First-principles data

Pt2Si (I4/mmm), Pt on Si's site
functional: PBEsol + dilute-defect thermodynamics
remark: not checked against measurements
effective (Arrhenius) formation energy at 300 °C (stoichiometric crystal): 2.82 eV
effective (Arrhenius) formation energy at 300 °C (0.2 at.% excess Pt): 0.88 eV
effective (Arrhenius) formation energy at 300 °C (0.2 at.% excess Si): 5.57 eV

AuAl (P2_1/m), Au self-interstitial (Au_i), Al-site Au-Al split-interstitial pair, most stable arrangement found, cell β = 92°
functional: PBEsol + dilute-defect thermodynamics
remark: not checked against measurements
effective (Arrhenius) formation energy at 300 °C (stoichiometric crystal): 1.79 eV
effective (Arrhenius) formation energy at 300 °C (0.2 at.% excess Al): 2.27 eV
effective (Arrhenius) formation energy at 300 °C (0.2 at.% excess Au): 1.30 eV

pentamolybdenum trisilicide (I4/mcm), vacant Mo site (Va_Mo), Wyckoff multiplicity 4, site symmetry -42m
functional: r²SCAN + dilute-defect thermodynamics
remark: this method missed its lab check on diffusion in compounds
effective (Arrhenius) formation energy at 300 °C (stoichiometric crystal): 1.12 eV
effective (Arrhenius) formation energy at 300 °C (0.2 at.% excess Mo): 1.55 eV
effective (Arrhenius) formation energy at 300 °C (0.2 at.% excess Si): 0.48 eV

Os2Al3 (I4/mmm), vacant Os site (Va_Os)
functional: RPBE + dilute-defect thermodynamics
remark: the same calculation in r2SCAN missed its lab check on diffusion in compounds; uses lower magnetic states in which it wasn't relaxed
effective (Arrhenius) formation energy at 300 °C (stoichiometric crystal): 1.66 eV
effective (Arrhenius) formation energy at 300 °C (0.2 at.% excess Al): 0.89 eV
effective (Arrhenius) formation energy at 300 °C (0.2 at.% excess Os): 2.43 eV